Simulation summary

* Cu (space group Fm$\bar{3}$m), As solute atom at an Cu lattice site, coherent TB on (111),: PBEsol on r2SCAN geometries (remark: not checked against measurements) E$_{seg}$ at the site nearest the fault plane, negative for binding -0.076 eV
* W (110), bare, (cyclopentadienyl)tris(dimethylamido)hafnium adsorbed on a full inhibitor layer of butylphosphonic acid (bound by BuPO3H2 → PC4H10O3* + ½ H2; 5.4 per nm²), less one molecule per cell,, supercell area of 1.48 nm²: transition-state theory on optB88-vdW//r2SCAN+rVV10 (remark: not checked against measurements; the reference layer relaxed to a lower form; with estimated vibrations) log10 k$_{des}$ (k$_{des}$ in s⁻¹) for desorption of the intact molecule at 150 °C 10.9, log10 k$_{des}$ (k$_{des}$ in s⁻¹) for desorption of the intact molecule at 250 °C 12.5
* α-cristobalite SiO$_{2}$(101) terminated by 4.9 non-geminal single silanol groups per nm², reaction O-SiCl3* + NH3 → O-SiCl2(NH2)* + HCl (co-reactant's ligand exchange; following O-H* + SiCl4 → O-SiCl3* + HCl; the grafted Si is bonded to one O of the surface), surface supercell of 1.63 nm²: ωB97M-V//r2SCAN+rVV10 (remark: not checked against measurements; that state lies past the path's highest saddle) E$_{ads}$ of the unreacted molecule (negative = bound) -0.67 eV
* regular gallium-oxygen bond near the interface of amorphous Al$_{2}$O$_{3}$ on amorphous In$_{3}$GaZn$_{2}$O$_{8}$, 0.4 Å into the amorphous Al2O3 from interface 1, total charge 0, reaction: Ga-O + NH3 → Ga-NH2 + H-O: r2SCAN+rVV10 (remark: one path at one site in one model; the products have a lower arrangement; not checked against measurements) reaction energy (negative = exothermic) 1.48 eV
* amorphous Na2Si2O5, reaction Na-O + H2O → Na-OH + H-O of one molecule with one Na-O bond, at one 2.2 Å bond picked for a low transition state and for a low product, with the attacked Na bonded to 3 O, and the leaving O to 1 Si and 2 Na at angles of 87° and 145° to the bond: transition-state theory on r2SCAN+rVV10 (remark: not checked against measurements; a learned potential made the glass; other bonds change too; may be several orders of magnitude too high; the search is unsure in glasses with a metal; rough, as the saddle's unstable mode wasn't resolved; the product is barely a minimum; no tunnelling or back reaction) log10 of the rate constant in s⁻¹ from the pre-reaction complex at 25 °C 8.2, log10 per-bond rate (s⁻¹, equilibrated with 1 bar of gas, 25 °C) 8.2
* GaAs (space group F-43m), in compression along [110], other stresses relaxed: r2SCAN meta-GGA relative volume change at 0.8% compressive strain -0.5 %, relative volume change at 2% compressive strain -1.2 %, relative volume change at 4% compressive strain -2.3 %, relative volume change at 6% compressive strain -3.6 %, relative volume change at 8% compressive strain -4.9 %, relative volume change at 10% compressive strain -6.1 %
* polar-oriented Al$_{0.25}$Ga$_{0.75}$N with SiO$_{2}$ overlayers, Al atom (bonded to 1 O at 1.75 Å and 3 N at 1.90 to 1.93 Å; 0.8 Å into the Al0.25Ga0.75N from the interface at the metal face (0001) of Al0.25Ga0.75N) in a stack: HSE06 hybrid DFT (remark: one small model of the interface) q_Al (IAO, ground state) 1.17 e
* gaseous HfEtCl3: PBE0-D3(BJ) molecular dipole 1.42 D, E(HOMO) -7.93 eV, computed frontier orbital energy gap 6.26 eV, vibrational zero-point energy 175.7 kJ mol⁻¹, molar entropy under standard conditions of pressure, 298 K 429 J/(mol K), calculated harmonic wavenumber of the strongest IR absorption band 388 1/cm
* an adlayer of CO on Co/Si-terminated CoSi2(110), 1.21 nm² cell: optB88-vdW//rev-vdW-DF2 (remark: not checked against measurements; a forced packing, past saturation) average chemisorption or physisorption energy per adsorbate at 11.5 per nm², negative if bound -1.04 eV
* surface reaction SiH$_{2}$CH$_{3}$_ads → CH$_{3}$_ads + SiH$_{2}$_ads on C54 TiSi$_{2}$(111), Si termination: r2SCAN+rVV10//rev-vdW-DF2 (remark: not checked against measurements) ΔE$_{rxn}$ (species adsorbed separately) 0.23 eV
* non-crystalline Al$_{2}$O$_{3}$ with 7.2 surface OH groups per square nanometer, 1,2-ethanedithiol adsorbed, supercell area of 1.11 nm²: transition-state theory on optB88-vdW//r2SCAN+rVV10 (remark: not checked against measurements; one patch of a glass that a learned potential made; the slab has a lower form) activation energy of non-dissociative desorption at 250 °C (Arrhenius) 1.00 eV, log10 k$_{des}$ (k$_{des}$ in s⁻¹) for desorption of the intact molecule at 150 °C 6.1, log10 k$_{des}$ (k$_{des}$ in s⁻¹) for desorption of the intact molecule at 250 °C 8.4, log10 k$_{des}$ (k$_{des}$ in s⁻¹) for desorption of the intact molecule at 350 °C 9.9, log10 k$_{des}$ (k$_{des}$ in s⁻¹) for desorption of the intact molecule at 450 °C 11.0
* otherwise H-covered Si(001)-2×1, with its top layer of Ge, band of the symmetric stretch of H bonded to B and Ge (mixed with the antisymmetric stretch of H bonded to B and Ge; one mode per cell) at the reacting site after the step B2H6(g) → BH3* + BH3(g) (at the two atoms of one dimer (bare Ge and bare Ge)), simulation cell of 2.4 nm²: rev-vdW-DF2 (remark: the product may have lower forms) harmonic frequency ω 1506 1/cm